Calculated properties

When Ti3Hg2C2 [R-3m, #166] is calculated with r²SCAN, the atomic volume is 14.4 Å3/atom.